Computed values

According to vdW-DF-cx, SnS (Pnma) has a step in the vacuum level across a free layer of 0.00 eV.
According to r2SCAN+rVV10, rhombohedral CaSb₂Te₄ (R3̄m) has a step in the vacuum level across a free layer of 0.00 eV.
At the vdW-DF3-opt2 level, monoclinic Ga₂InTe₃ (C2/m) shows a step in the vacuum level across a free layer of 0.00 eV.
According to r2SCAN+rVV10, tetragonal Bi₂OSe₂ (P4/nmm) has a step in the vacuum level across a free layer of 0.00 eV.
According to vdW-DF-cx, rhombohedral BiTe₃Y (R3m) has a step in the vacuum level across a free layer of 1.09 eV.
According to r2SCAN+rVV10, orthorhombic Bi₂S₅Te (Cmcm) has a step in the vacuum level across a free layer of 0.00 eV.